At the HSE03+SOC level, Cs2KRbSe2 (space group P-4m2) shows a bulk elastic modulus of 14 GPa.
At the GGA-PBEsol level, ZrWSn2Se6S2 (space group C2/m) shows a bulk elastic modulus of 31 GPa.
According to PET-OMAD-S (machine-learned potential), CaScAu2Ga2 (space group P-3m1) has a bulk elastic modulus of 73 GPa.
According to SevenNet-l3i5 (machine-learned potential), Sc3GaO (space group No. 221) has a bulk elastic modulus of 68 GPa.
At the PBE0 level, Cs2Ba2BiSb (space group No. 115) shows a bulk elastic modulus of 17 GPa.
According to rVV10, HfPt2Se3Te3 (space group P3m1) has a bulk elastic modulus of 44 GPa.
According to MACE-MPA-0 (machine-learned potential), CdMg3ZnSTe4 (space group Cm) has a bulk elastic modulus of 40 GPa.
According to HSE, Mg2ZrAu4Ge (space group No. 123) has a bulk elastic modulus of 95 GPa.
At the PET-OMAD-S (machine-learned potential) level, Mg3Cu2Pb (space group No. 123) shows a bulk elastic modulus of 56 GPa.
At the r²SCAN level, CuAu-type copper indium sulfide shows a bulk elastic modulus of 74 GPa. Experimentally, CuInS2 (chalcopyrite, I-42d) has a bulk modulus of 71.1 GPa.
At the GGA-PBEsol level, Hf2Ir (space group No. 123) shows a bulk elastic modulus of 165 GPa.
According to Stillinger-Weber (force field), ordered Hg0.6Zn0.4Te (space group No. 44) has a bulk elastic modulus of 46 GPa.
At the GGA-PBEsol level, Cu3NbSeTe3 (space group No. 160) shows a bulk elastic modulus of 38 GPa.
According to SevenNet-l3i5 (machine-learned potential), ordered Mo0.375W0.625 (space group No. 5) has a bulk elastic modulus of 298 GPa.
At the HSE level, CaRhNiGe2 (space group No. 119) shows a bulk elastic modulus of 106 GPa.
At the MACE-MPA-0 (machine-learned potential) level, ordered CuTlS0.5Te1.5 (space group No. 5) shows a bulk elastic modulus of 39 GPa.
At the PET-MAD-S 1.6 (machine-learned potential) level, In2B3P4As (space group R3m) shows a bulk elastic modulus of 94 GPa.
At the GGA-PBEsol level, Zn3Te2Cl2 (space group I213) shows a bulk elastic modulus of 28 GPa.
According to GGA-PBEsol, Ti6CSb (space group No. 148) has a bulk elastic modulus of 132 GPa.
According to GGA-PBEsol, Cs2CdCl2Br2 (space group No. 139) has a bulk elastic modulus of 18 GPa.
At the r²SCAN level, In2AgZn (space group No. 6) shows a bulk elastic modulus of 57 GPa.
At the GGA-PBEsol level, CsSrTlI6 (space group No. 149) shows a bulk elastic modulus of 7 GPa.
At the PET-MAD-S 1.6 (machine-learned potential) level, Sr2Ag3Al (space group No. 8) shows a bulk elastic modulus of 41 GPa.
According to GFN1-xTB (tight binding), ordered Sn0.5Ge0.125Si0.375 (space group No. 160) has a bulk elastic modulus of 42 GPa.